DFT results

When atomic H adsorbed on Ru(0001) precovered with 0.6 cymene per nm² (1.59 nm² cell, cymene: p-cymene) is calculated with rev-vdW-DF2, the closest H(ads)–Ru(surf) contact is 1.90 Å.